Calculated properties

| Formula | Space group | Theory | Result |
|---|---|---|---|
| rhombohedral TbNiAl4Ge2 | R-3m | r²SCAN | minimum eigenvalue of the electron-phonon resistivity tensor ρe-ph at room temperature 12.93 μΩ·cm; resistivity anisotropy ρ_max/ρ_min 1.93; phonon-limited resistivity at 77 K from the Ziman formula (r2SCAN) 1.54 μΩ·cm; phonon-limited (1/ρ)(dρ/dT) at room temperature from r2SCAN 0.401 % per K; Drude mean free time of electrons at room temperature from the r2SCAN functional 26.1 fs; r2SCAN plasma frequency 3.49 eV |
| orthorhombic PF3 | Pnma | r2SCAN+rVV10 | crystal density 2.25 g/cc; decomposition energy (negative if stable) 42 meV atom⁻¹; E_coh per atom 4.03 eV atom⁻¹ |